DFT results

optB88-vdW run on Mg₅PdZn₂ (Fmmm), silver on the palladium site (AgPd), 1 in every 4 substituted (remark: doubtful) finished: near-Fermi-level density of states (DOS, window half-width ≈ 0.4 eV) = 0.302 states/eV per atom